SrHfO3 perovskite, (001) thin film, -1% in-plane biaxial strain, P21/m, pseudocubic setting with a ≤ b, single domain, clamped cell, 0 K by GGA-PBEsol (remark: not checked against measurements) → lowest principal static permittivity 24.9, middle principal static permittivity 28.0, highest principal static permittivity 32.0
fluorinated monoclinic HfO2(-111) with 18.3 × 10¹⁴ F atoms/cm², one impact of a neutral 15 eV Ar atom, incident along the normal, aimed at a point 0.1 Å from the highest atom, which is F, on a line that passes 0.08 Å from F 1.8 Å above the top and 0.69 Å from Hf at the top, slab at 0 K by r²SCAN (remark: not checked against measurements; one trajectory, not a mean) → lasting energy change (of the relaxed slab and whatever left it, at rest, over the untouched slab and the free projectile) 1.35 eV
interstitial B at the coincidence interface of NiAl(110) with Ta-terminated WC-type TaN(0001), one solute atom per 1.51 nm², matched at 13:20 surface cells, rotated by 16.1°, TaN strained by 1.5% and -0.6% by GGA-PBEsol (remark: the same calculation in r2SCAN missed its lab check; an idealized interface, with no sites tried inside the TaN; the conductor would break within itself first) → Rice-Wang change in the work of separation per solute atom (negative if embrittling) (solute on the NiAl fracture surface) 1.11 eV
gas-phase dissociative electron attachment e⁻ + BHMeCl → BHCl⁻ + CH3 by B2GP-PLYP-D3(BJ)//ωB97X-D3(BJ) (remark: not checked against measurements) → thermochemical threshold energy at 0 K 3.89 eV